First-principles data

r²SCAN gives Nb8Pd (I4/mmm) an electronic DOS in a window of about ±0.4 eV centered on the Fermi energy of 0.889 states/eV per atom.
DFT-LDA gives Te2AsPS (C2/m) (remark: doubtful) a hole effective mass (harmonic mean over directions) of 0.219 m₀.
GGA-PBEsol gives a (100)-oriented TiTaSb surface (I4/mmm) (film 4.0 angstroms in thickness) an electronic DOS in a window of about ±0.2 eV centered on the Fermi energy of 1.333 states/eV per atom.
HSE gives a (11-20)-oriented Cs4BeP2 surface (R-3m) (film 9.0 angstroms in thickness) an E_surf of 0.25 J m-2.
r2SCAN+D3(BJ)-ATM gives a (100)-oriented Pd2CuAl surface (I4/mmm) (film 8.0 angstroms in thickness) a work function of 4.64 eV.
r2SCAN+rVV10 predicts that half-Heusler TiNiGe (F-43m) has a hole effective mass (harmonic mean over directions) of 0.798 m₀.
HSE gives a (100)-oriented In4AlN5 surface (I-4m2) (film 5.1 angstroms in thickness) (remark: doubtful: the cells may differ in a second way, such as a distortion that only some of them made, so their differences needn't come from the stated change) a CBM depth below vacuum of 4.30 eV.
r²SCAN predicts that a neutral Si vacancy in SrRhGe2Si (I4mm) (45-atom cell, from the pure elements) (remark: doubtful) has a ΔEf of 1.36 eV.
GGA-PBEsol gives the (010) surface of Cs2BaCd2Te4 (C2/m) (4.7 Å film) an E_surf of 0.26 J m-2.
PET-OMAD-S (machine-learned potential) predicts that Ru4CuAl5 (P4/mmm) has a mean atomic volume of 13.1 Å³ per atom.
HSE gives Ta2Mo2C3 (C2/m) a calculated band gap of 0.00 eV.
SevenNet-l3i5 (machine-learned potential) gives Hf2CoAu (P2_1/m) a mean atomic volume of 18.1 Å³ per atom.